Simulation summary

Task: estimate the r2SCAN molecular dynamics result for one impact of a neutral 14.3 eV Xe atom on clean Pt(111) (projectile launched 45° from the normal, aimed to miss one top-layer platinum atom by 1.17 Å and another by 1.94 Å, 0 K substrate, depths taken from the highest host atom, negative above it) (remark: one trajectory, not a mean).
Answer: depth of the projectile at t = 84.3 fs -1.72 angstrom, depth of the projectile at t = 92.6 fs -1.67 angstrom, depth of the projectile at t = 134.2 fs -2.08 angstrom, depth of the projectile at t = 173.5 fs -2.73 angstrom, depth of the projectile at t = 232 fs -3.75 angstrom and depth of the projectile at t = 271.1 fs -4.43 angstrom

Task: estimate the r2SCAN molecular dynamics result for one impact of a neutral 25 eV Ar atom on surface obtained by adding 13.5 F atoms per nm² to pristine Si(100) with tilted dimers in p(2×2) order (incident along the normal, on a line that passes 1.99 Å from F 0.9 Å above the top and 1.23 Å from F 0.2 Å below the top, slab at 0 K, depths below the host's highest atom, negative above it) (remark: one trajectory, not a mean).
Answer: depth of the projectile at t = 32.7 fs -0.33 angstrom, depth of the projectile at t = 40.5 fs 0.24 angstrom, depth of the projectile at t = 89.6 fs 1.30 angstrom, depth of the projectile at t = 161.6 fs -0.33 angstrom, depth of the projectile at t = 215.6 fs -1.92 angstrom and depth of the projectile at t = 269.6 fs -3.56 angstrom